[r2SCAN meta-GGA] BiInTi6 (Pm-3), (210) surface plane: work function = 3.9 eV
[r2SCAN meta-GGA] GeHLaNi (P4/nmm), (102) surface plane, spin-restricted: work function = 3.5 eV
[r2SCAN+rVV10] Nb2NiTe4 (P-3m1), (0001) surface plane, spin-restricted: work function = 5.1 eV
[r2SCAN meta-GGA] Pd5S8 (F-43m), (210) surface plane: work function = 5.1 eV
[r2SCAN meta-GGA] Y3Rh3Ga8 (Immm), (001) surface: work function = 4.0 eV
[r2SCAN meta-GGA] hexagonal nickel antimonide, (21-30) surface plane, spin-restricted: work function = 4.5 eV
[r2SCAN+rVV10] BiPd2Po (P-6m2), (11-22) surface plane: work function = 4.3 eV
[r2SCAN meta-GGA] AgHf (P4/nmm), (001) surface plane: work function = 4.2 eV